compound, case, method, remark, result
gaseous RhBr(CO)2⁺, cation of: bromodicarbonylrhodium, ωB97M-V//ωB97X-D3(BJ), -, ground-state 2S + 1 value 2
gaseous Rh(CO), name: carbonylrhodium, ωB97M-V//ωB97X-D3(BJ), -, ground-state 2S + 1 value 2
gaseous Ir(EtCp)(C2H4)2, -, ωB97M-V//PBE0-D3(BJ), -, spin multiplicity of the lowest-energy spin state 1
gaseous Ti(OMe)3⁻, anion of: trimethoxotitanium, ωB97M-V//ωB97X-D3(BJ), more diffuse functions might bind the anion more, ground-state 2S + 1 value 1
gaseous Pt(acnac)2, acnac: 4-methylamino-3-penten-2-onato, ωB97M-V//PBE0-D3(BJ), -, spin multiplicity of the lowest-energy spin state 1
gaseous In(NCO), name: (isocyanato)indium, ωB97M-V//ωB97X-D3(BJ), -, ground-state 2S + 1 value 1
gaseous MoClI3, -, ωB97M-V//ωB97X-D3(BJ), -, 2S + 1 of the lowest-energy spin state 3
gaseous MoCp2H2⁻, anion of: bis(cyclopentadienyl)dihydridomolybdenum, ωB97M-V//ωB97X-D3(BJ), the ion is at best metastable, ground-state 2S + 1 value 2
gaseous RuClBr3⁺, cation of: tribromochlororuthenium, ωB97M-V//ωB97X-D3(BJ), -, ground-state 2S + 1 value 2
gaseous PdO, name: palladium monoxide, ωB97M-V//ωB97X-D3(BJ), -, ground-state 2S + 1 value 3
gaseous Ir(C5Me5)⁺, cation of: (pentamethylcyclopentadienyl)iridium, ωB97M-V//ωB97X-D3(BJ), -, ground-state 2S + 1 value 2
gaseous RuEt(CO)2⁻, anion of: dicarbonyl(ethyl)ruthenium, ωB97M-V//ωB97X-D3(BJ), -, ground-state 2S + 1 value 1
gaseous CoOI2, name: diiodooxocobalt, ωB97M-V//ωB97X-D3(BJ), a ground state's spin is unsure, ground-state 2S + 1 value 6
gaseous P(OEt), name: ethoxophosphorus, ωB97M-V//ωB97X-D3(BJ), -, ground-state 2S + 1 value 3
gaseous BiPh⁻, anion of: phenylbismuth, ωB97M-V//ωB97X-D3(BJ), -, ground-state 2S + 1 value 2
gaseous Mo(NtBu)Br2⁻, anion of: dibromo(tert-butylimido)molybdenum, ωB97M-V//ωB97X-D3(BJ), a ground state's spin is unsure, ground-state 2S + 1 value 4
gaseous Cu(CO)2⁻, anion of: dicarbonylcopper, ωB97M-V//ωB97X-D3(BJ), -, ground-state 2S + 1 value 3
gaseous Ni(N2)⁺, cation of: (dinitrogen)nickel, ωB97M-V//ωB97X-D3(BJ), -, ground-state 2S + 1 value 2
gaseous W(CO)5(N2)⁻, "in loosely held pieces, anion of: pentacarbonyl(dinitrogen)tungsten", ωB97M-V//ωB97X-D3(BJ), -, ground-state 2S + 1 value 2
gaseous Mo(EtCp)2H⁻, anion of: bis(ethylcyclopentadienyl)hydridomolybdenum, ωB97M-V//ωB97X-D3(BJ), -, ground-state 2S + 1 value 1
gaseous Bi(OH), -, ωB97M-V//PBE0-D3(BJ), -, spin multiplicity of the lowest-energy spin state 3